Task: estimate the DFT (r2SCAN) result for YPd8Cu4 [I4/mmm].
Answer: density 10.26 g/cm³, energy above competing phases 12 meV/atom, cohesive energy 4.37 eV/atom and states at Fermi level 0.41 per eV per atom

Q: What does DFT (r2SCAN) give for Cu3Mo2O9 [P-1]?
A: The density is 4.65 g/cm³, the energy above competing phases is 2 meV/atom and the cohesive energy is 4.99 eV/atom.

Task: estimate the DFT (r2SCAN) result for Cu24Al5 [I-43m].
Answer: density 7.88 g/cm³, energy above competing phases 74 meV/atom, cohesive energy 3.91 eV/atom and states at Fermi level 0.33 per eV per atom

Task: estimate the DFT (r2SCAN) result for NiCd [P4/mmm].
Answer: density 9.70 g/cm³, energy above competing phases 98 meV/atom, cohesive energy 2.78 eV/atom and states at Fermi level 0.37 per eV per atom